Simulation summary

a-Ge34Te36Se30 was studied in r2SCAN+rVV10 (remark: a learned potential made the glass), where its density equals 4.931 g cm⁻³, its E equals 20.0 GPa, its average coordination number equals 2.69, its average distance between bonded atoms equals 2.535 Å and its formation energy per atom equals -0.0610 eV/atom. Within r2SCAN+rVV10, amorphous Ge31As19Se32Te18 (remark: a learned potential made the glass) is found to have a density of 4.795 g cm⁻³, an E of 22.7 GPa, an average coordination number of 2.81, an average distance between bonded atoms of 2.499 Å and a formation energy per atom of -0.0473 eV/atom. Within r2SCAN+rVV10, amorphous 35.3La2O3·33.1HfO2·23ZrO2·8.6Sc2O3 (remark: a learned potential made the glass) is found to have a density of 6.541 g cm⁻³, an E of 104 GPa, an average coordination number of the cations of 6.42, an average distance between bonded atoms of 2.303 Å and a formation energy per atom of -3.74 eV/atom. Within r2SCAN+rVV10, amorphous 73.4ZnO·20.2ZrO2·6.4In2O3 (remark: a learned potential made the glass) is found to have a density of 5.689 g cm⁻³, an E of 96.3 GPa, an average coordination number of the cations of 4.69, an average distance between bonded atoms of 2.042 Å and a formation energy per atom of -2.08 eV/atom. Within r2SCAN+rVV10, a-Si0.48Al0.34Ca0.18O0.986N0.443 (remark: a learned potential made the glass) is found to have a density of 2.909 g cm⁻³, an E of 131 GPa, an average coordination number of the cations of 4.54, an average distance between bonded atoms of 1.923 Å and a formation energy per atom of -2.51 eV/atom. Within r2SCAN+rVV10, amorphous 34.9HfO2·34.9ZrO2·16.3Ta2O5·14SiO2 (remark: a learned potential made the glass) is found to have a density of 6.910 g cm⁻³, an E of 116 GPa, an average coordination number of the cations of 5.91, an average distance between bonded atoms of 2.039 Å and a formation energy per atom of -3.39 eV/atom. Within r2SCAN+rVV10, amorphous Zr53Nb47 oxide (remark: a learned potential made the glass) is found to have a density of 5.092 g cm⁻³, an E of 111 GPa, an average coordination number of the cations of 6.23, an average distance between bonded atoms of 2.070 Å and a formation energy per atom of -3.26 eV/atom. a-Ga9Ge37Se54 was studied in a learned potential, where its density equals 4.667 g cm⁻³, its number density equals 37.08 atoms/nm³ and its average coordination number equals 3.023. Within DFT-r2SCAN, Fe84P16 metallic glass (remark: a learned potential made the glass) is found to have a density of 7.202 g cm⁻³, an average coordination number of 12.4, an average distance between bonded atoms of 2.573 Å and a formation energy per atom of -0.0696 eV/atom. amorphous 60.5SiO2·16.3B2O3·11.6BaO·11.6GeO2 was studied in r2SCAN+rVV10 (remark: a learned potential made the glass), where its density equals 2.724 g cm⁻³, its E equals 44.4 GPa, its average coordination number of the cations equals 4.06, its average distance between bonded atoms equals 1.808 Å and its formation energy per atom equals -2.75 eV/atom. Within r2SCAN+rVV10, amorphous 60.5ZnO·23.5Ga2O3·16SnO2 (remark: a learned potential made the glass) is found to have a density of 5.602 g cm⁻³, an E of 100 GPa, an average coordination number of the cations of 4.54, an average distance between bonded atoms of 1.960 Å and a formation energy per atom of -1.77 eV/atom. amorphous Sb26Ge17Se57 was studied in r2SCAN+rVV10 (remark: a learned potential made the glass), where its density equals 4.974 g cm⁻³, its E equals 19.7 GPa, its average coordination number equals 2.64, its average distance between bonded atoms equals 2.556 Å and its formation energy per atom equals -0.167 eV/atom.